The point defect Ba(Ca)^0 (next to 4 Ba, 6 Ca and 2 Sr) in intermetallic Ba3Sr3Ca8 (P-1) (28-atom host supercell, chemical potentials taken from the elemental phases) was studied in PBEsol, where its E_f equals 0.06 eV.
The point defect He(i)^0 in intermetallic LuNi4Cd (F-43m) (24-atom host supercell, chemical potentials taken from the elemental phases) was studied in PBEsol, where its E_f equals 3.67 eV.
The point defect V(Pd)^0 (5-fold site) in La2Pd3AuAs4 (lanthanum palladium gold arsenide) (P-4m2) (30-atom host supercell, chemical potentials taken from the elemental phases) was studied in MS0 (remark: doubtful: it includes the strain energy of another functional's geometry), where its E_f equals 1.76 eV.
Within r²SCAN+D3(BJ)-ATM, the point defect V(La)^0 in intermetallic BaLa2Pt (R-3m) (28-atom host supercell, chemical potentials taken from the elemental phases) is found to have an E_f of 1.97 eV.
Within HSE06, the point defect V(Ge)^0 (site 5 of 5) in Si6CGe5 (Pm) (24-atom host supercell, chemical potentials taken from the elemental phases) (remark: doubtful: it includes the strain energy of another functional's geometry) is found to have an E_f of 2.73 eV.
A neutral Au vacancy (8-fold site) in Sc4PtAu3 (Pmmm) (32-atom cell, from the pure elements) was studied in r2SCAN, where its E_f equals 1.81 eV.
Within r2SCAN, the point defect v(Ta)^0 (site 4 of 5) in Ta5VCN5 (P3m1) (48-atom host supercell, chemical potentials taken from the elemental phases) is found to have an E_f of 3.93 eV.
Within r2SCAN, a neutral H interstitial in TiNbCo6 (Fm-3m) (32-atom cell, from the pure elements) (remark: doubtful: the cells may be in different spin or electronic states, so their differences needn't come from the stated change) is found to have an E_f of -0.31 eV.
Within PBEsol, the point defect V(Rh)^0 in intermetallic MgRh4NiIn2 (P4/mmm) (32-atom host supercell, chemical potentials taken from the elemental phases) is found to have an E_f of 0.87 eV.
Within PET-OMat-S (machine-learned potential), a neutral Al-on-Ni antisite in NbRuNiAl (I-4m2) (32-atom cell, from the pure elements) is found to have an E_f of 0.17 eV.
Within r2SCAN, the point defect As(Al)^0 (site 3 of 3) in InGa3Al3As7 (indium gallium aluminum arsenide) (R3m) (42-atom host supercell, chemical potentials taken from the elemental phases) is found to have an E_f of 2.67 eV.
Within HSE06, the point defect Sn(i)^0 in intermetallic ZnSn2 (Fm-3m) (24-atom supercell, Sn-rich conditions) (remark: doubtful: it includes the strain energy of another functional's geometry) is found to have an E_f of 1.87 eV.
Within MACE-MPA-0 (machine-learned potential), the point defect V(Ni)^0 in YNiB4 (yttrium nickel boride) (I4/mmm) (24-atom host supercell, chemical potentials taken from the elemental phases) is found to have an E_f of 2.19 eV.
Within vdW-DF3-opt1, the point defect V(Sc)^0 in intermetallic ScTi3 (P6_3/mmc) (24-atom supercell, Ti-rich conditions) (remark: doubtful: it includes the strain energy of another functional's geometry) is found to have an E_f of 3.26 eV.
The point defect Al(Ti)^0 (site 5 of 6) in intermetallic Ti6Cu5Al (P4mm) (48-atom host supercell, chemical potentials taken from the elemental phases) was studied in N12 (remark: doubtful: it includes the strain energy of another functional's geometry), where its E_f equals -0.16 eV.
A neutral Al vacancy (13-fold site) in VNi2Al3 (P4/mmm) (24-atom cell, from the pure elements) was studied in LDA (remark: doubtful: it includes the strain energy of another functional's geometry), where its E_f equals 3.37 eV.
The point defect V(Ga)^0 in LaRu2Ga2B (lanthanum ruthenium gallium boride) (P4/mmm) (24-atom host supercell, chemical potentials taken from the elemental phases) was studied in r2SCAN, where its E_f equals 2.70 eV.
Within LDA, the point defect Xe(i)^0 in SrPdGe3 (strontium palladium germanide) (I4mm) (25-atom host supercell, chemical potentials taken from the elemental phases) (remark: doubtful: it includes the strain energy of another functional's geometry) is found to have an E_f of 6.07 eV.
Within PBEsol, the point defect Ga(Al)^0 (site 1 of 3) in In4GaAl3N8 (indium gallium aluminum nitride) (Cm) (32-atom host supercell, chemical potentials taken from the elemental phases) is found to have an E_f of 1.71 eV.
Within SevenNet-l3i5 (machine-learned potential), the point defect O(i)^0 in intermetallic HfZr2Zn3 (P4/mmm) (24-atom host supercell, chemical potentials taken from the elemental phases) (remark: doubtful: it relaxed to a cell whose proportions differ from the given one's by over 8%) is found to have an E_f of -2.75 eV.
The point defect Zn(i)^0 in Ba4Zn4N (barium zinc nitride) (I4/mmm) (36-atom host supercell, chemical potentials taken from the elemental phases) was studied in PBEsol, where its E_f equals 0.39 eV.
The point defect V(Zr)^0 in intermetallic Zr2RuGa3 (P6_3/mmc) (36-atom host supercell, chemical potentials taken from the elemental phases) was studied in r2SCAN, where its E_f equals 2.08 eV.
A neutral Hf vacancy (site 2 of 3) in Hf6C5 (R-3m) (33-atom cell, C-rich) was studied in HSE06 (remark: doubtful: it includes the strain energy of another functional's geometry), where its E_f equals 1.97 eV.
Within PET-OMat-S (machine-learned potential), the point defect V(Cu)^0 in intermetallic BaCu2Al3 (P6/mmm) (36-atom host supercell, chemical potentials taken from the elemental phases) is found to have an E_f of 0.85 eV.
The point defect V(S)^0 (site 1 of 3) in TaSnS3Se (P3m1) (24-atom host supercell, chemical potentials taken from the elemental phases) was studied in r²SCAN+D3(BJ), where its E_f equals 3.13 eV.
Within LDA, the point defect V(Te)^0 (site 3 of 5) in Sn2Ge4SeTe5 (P1) (24-atom host supercell, chemical potentials taken from the elemental phases) is found to have an E_f of 2.00 eV.
Within r2SCAN, a neutral La vacancy (next to 3 Bi and 3 Te) in La8Bi3Te4Se (R-3m) (32-atom cell, from the pure elements) is found to have an E_f of 2.38 eV.
The point defect V(Pb)^0 (next to 1 S, 2 Se and 3 Te) in Pb4SSeTe2 (P2/m) (32-atom host supercell, chemical potentials taken from the elemental phases) was studied in HSE06 (remark: doubtful: it includes the strain energy of another functional's geometry), where its E_f equals 2.68 eV.
Within PET-MAD-S 1.6 (machine-learned potential), the point defect V(S)^0 (site 2 of 4) in Cd7HgS4Se4 (P1) (32-atom host supercell, chemical potentials taken from the elemental phases) is found to have an E_f of 2.17 eV.
Within PBEsol, the point defect V(Tb)^0 in TbAg2Si2 (terbium silver silicide) (I4/mmm) (25-atom host supercell, chemical potentials taken from the elemental phases) is found to have an E_f of 4.13 eV.
Within vdW-DF3-opt2, a neutral Te-on-Zn antisite in BeCdZnTe3 (P3m1) (24-atom cell, from the pure elements) (remark: doubtful: it includes the strain energy of another functional's geometry) is found to have an E_f of 2.70 eV.
Within LDA, the point defect V(Te)^0 (site 5 of 6) in Cd8SSeTe6 (Cm) (32-atom host supercell, chemical potentials taken from the elemental phases) (remark: doubtful: it includes the strain energy of another functional's geometry) is found to have an E_f of 3.05 eV.